Computed values

Calculations on monoclinic TiSnS2Se2 in C2/m (biaxial ε∥ = -0.8%, (100) plane) with vdW-DF yield a density of electronic states g(E) within roughly 0.2 eV on either side of the Fermi level of 0.208 states/eV per atom. Calculations on orthorhombic SrCa3Rh2Ag2N2 in Fmmm with r²SCAN yield an atomic volume of 19.9 Å3/atom.